First-principles data

1. BaLaAuGa (F-43m): HSE06 elastic constant C44 20.47 GPa, Poisson's ratio from the Hill-averaged bulk and shear moduli 0.308, polycrystalline longitudinal sound velocity 3.017 km/s, transverse sound velocity v_t of the polycrystalline aggregate 1.590 km/s, Debye temperature (elastic) 170.8 K
2. orthorhombic F1 Nd1 Te1 (Cmme): N12 magnetization M 0.00 μB/atom
3. monoclinic Ag1 Al2 Li1 Se3 Te1 (Cm): PET-OMat-S (machine-learned potential) G_VRH 17.92 GPa, VRH Young's modulus 47.00 GPa, highest phonon frequency at q = 0 for the cell used in the calculation 383.9 cm^-1, formation energy referenced to the I4̄2m phases of LiAgAl₂Se₄ and LiAgAl₂Te₄ 8.339 meV per atom, Poisson's ratio from the Hill-averaged bulk and shear moduli 0.312, polycrystalline longitudinal sound velocity 3.905 km/s
4. orthorhombic Mo1 N2 Nb1 Ti2 (Imm2): r2SCAN ρ_calc 6.785 g/cm3, mean nearest-neighbour distance 2.045 Å, lattice constant a 4.200 Å, b 4.257 Å, lattice parameter c 8.557 Å, avg. NN distance at the Nb site (3 neighbors) 2.103 Å
5. rhombohedral Cd3 Mg2 S3 Se2 (R3m): PBEsol hole eff. mass (directional harmonic avg.) 0.386 mₑ, G_VRH 16.47 GPa, VRH Young's modulus 45.01 GPa, elastic constant C11 84.07 GPa, elastic constant C12 45.23 GPa
6. rhombohedral sodium gallate (NaGaO₂) (R3̄m): PET-OMat-S (machine-learned potential) wavenumber of the lowest-lying optical phonon at the Brillouin zone centre (negative if imaginary) 162.2 cm^-1
7. trigonal lithium tellurite (Li₂TeO₃) (P321): DD-r2SCANH calculated lowest direct bandgap 5.734 eV
8. tetragonal Al1 Ni7 (I4/mmm), +1.5% (100) biaxial strain, out-of-plane dimension fixed: PET-OMat-S (machine-learned potential) strain energy 6.277 meV per atom, ⟨σ_∥⟩ (tension positive) 5.835 GPa
9. monoclinic In3 S2 Se2 (C2/m): r2SCAN density of states within about 0.4 eV of the Fermi energy 0.190 states/eV per atom
10. hexagonal C1 S1 Sc1 Y1 (P6₃mc): HSE06 (remark: doubtful) calculated VBM–CBM gap 0.64 eV
11. trigonal As2 Cu2 Hg1 Sr1 (P3̄m1): HSE06 heat of formation -0.38 eV per atom
12. tetragonal Hf2 N1 Ta1 Ti1 (P4/mmm): PBEsol density of states within about 0.2 eV of the Fermi energy 0.643 states/eV per atom, G_VRH 98.58 GPa, VRH Young's modulus 250.5 GPa, elastic constant C11 305.2 GPa, elastic constant C12 109.4 GPa, elastic constant C13 132.9 GPa